[r²SCAN] trigonal CsRb3Ir4Ta4O24 (No. 149) (remark: the magnetic order is undecided): magnetic moment per atom = 0.00 μB/atom
[r²SCAN] cubic CsGe (No. 218): magnetic moment per atom = 0.00 μB/atom